DFT results

LAK ΔSCF on r²SCAN geometries gives a Zn atom (neighbours O at 1.91, 1.94 and 2.21 Å; H at 1.55 Å; nearest metal Zn at 2.77 Å; 1.55 Å from the defect) at an O vacancy holding one H (charge -1; as H on metal; the missing O was bonded to 2 In and 1 Zn; nearest metals In at 2.1 Å, In at 2.1 Å, Zn at 2.2 Å, Zn at 2.7 Å and Zn at 3.6 Å) in InGaZnO4 in a low-density amorphous state at 4.75 g/cm³ (remark: not checked against measurements; a learned potential made the glass; metals trap two of the electrons, and in HSE06 such forms are almost never as stable as charge +1; without the cell's charged background, about 0.2 eV higher per unit of positive charge) a core-level Zn 2p binding-energy shift (relative to its element's mean in the defect-free film) of -0.32 eV.

r2SCAN predicts that H bound to a monovacancy in Ru [P63/mmc] (equilibrated vacancies, P_H2 = 1 bar, provided no compound phase forms) (remark: not checked against measurements) has a log10 of the solubility in H atoms per host atom (100 °C) of -38.1, a log10 of the solubility in H atoms per host atom (400 °C) of -22.5 and a log10 of the solubility in H atoms per host atom (800 °C) of -15.3.

r²SCAN ΔSCF on r²SCAN+rVV10 geometries gives a surface O atom (bonded to 2 Ti, and to Mo of the adsorbate; 0.1 Å above the adsorbate-free surface's top heavy atom) beside the adsorbed product of the step MoO2Cl* → MoO2* + Cl* (earlier: MoO2Cl2 dissociates at its bond to Cl) on bare (101) surface of anatase TiO2 (coverage 0.86 × 10¹⁴ cm⁻²) (remark: its lab check passed, but had no case like this; the product may have lower forms) a core-level O 1s binding energy (from the vacuum level of the adsorbate-free surface, calibrated to one measured line) of 536.29 eV, a core-level O 1s binding-energy shift (relative to the substrate's own line) of 0.71 eV, an initial-state part of the O 1s shift (relative to the substrate's own line) of 0.45 eV and a final-state (screening) part of the O 1s shift (relative to the substrate's own line) of 0.26 eV.

r²SCAN+rVV10 predicts that imidazole adsorbed on hydroxylated monoclinic HfO2(-111), with 2.3 terminal OH and 2.3 bridging OH per nm² (intact molecule, surface coverage 0.76 nm^-2) has a net Bader charge on the adsorbate of 0.10 e and a vacuum level shift on adsorption of -1.18 eV.